First-principles data

Q: What does r2SCAN meta-GGA give for TiRuO₄ [Cmmm, orthorhombic]?
A: The mean atomic volume is 11 A^3/atom.